DFT results

Crystal & Symmetry & Case & Method & Remark & Result \\
\hline
Al$_{7}$PAs$_{6}$ & R3m & biaxial ε$_{∥}$ = -1%, (0001) plane & r2SCAN & - & hole mass (harmonic mean over directions) 0.312 m_e; energy relative to the unstrained cell 2.772 meV/atom; mean in-plane stress, positive in tension -1.914 GPa \\
PbSrCu$_{2}$Lu$_{2}$Se$_{6}$ & Amm2 & - & MACE-MPA-0 (machine-learned potential) & - & formation energy -1.27 eV/atom \\
Al$_{6}$Ag$_{2}$NiMo & Amm2 & - & LDA & - & calculated band gap 0.00 eV \\
ordered HgGeP0.5As1.5 & C2 & C2 ordering, 42% unlike pairs & mBEEF & doubtful: it includes the strain energy of another functional's geometry & formation energy -0.01 eV/atom \\
TiNBr & R-3m & +1.5% biaxial strain in the (0001) plane & r²SCAN+D3(BJ) & - & lattice constant a 3.483 Å; lattice constant c 28.09 Å; density 4.787 g/cm³; mean distance to the nearest neighbour 2.238 Å; shortest distance from Br to its first shell of neighbours 2.758 Å; longest distance from Br to its first shell of neighbours 3.021 Å \\
Ta3Nb2C5 & Immm & +2.25% biaxial strain in the (010) plane, other dimensions held & r²SCAN-L & - & density of states within about 0.2 eV of the Fermi level 0.364 states/eV per atom \\
FeGaCu$_{2}$O$_{4}$ & P-6m2 & strained +2.25% in shear between [1-100] and [0001] & BEEF-vdW & - & magnetic moment 0.59 μB/atom \\
SnBiSe3 & R-3 & -1.6% biaxial strain in the (0001) plane & vdW-DF2 & - & energy relative to the unstrained cell 3.544 meV/atom; mean in-plane stress, positive in tension -1.058 GPa \\
GaAl$_{5}$N$_{5}$As & P1 & biaxial ε$_{∥}$ = -1.2%, (001) plane & PBEsol & - & hole mass (harmonic mean over directions) 0.739 m_e; energy relative to the unstrained cell 3.083 meV/atom; mean in-plane stress, positive in tension -3.420 GPa \\
Ga$_{5}$Ir$_{2}$Ba & Immm & lattice parameters set to BaNi$_{2}$Ga$_{5}$ values & PBEsol & - & elastic Debye temperature 251.7 K \\
inverse spinel magnesium orthotitanate & Imma & biaxial ε$_{∥}$ = +1.5%, (010) plane & rigid-ion Morse (force field) & - & energy relative to the unstrained cell 4.386 meV/atom; mean in-plane stress, positive in tension 4.173 GPa \\
ZnAuLa$_{2}$Si$_{2}$ & P-6m2 & - & HSE06 & - & calculated band gap 0.00 eV \\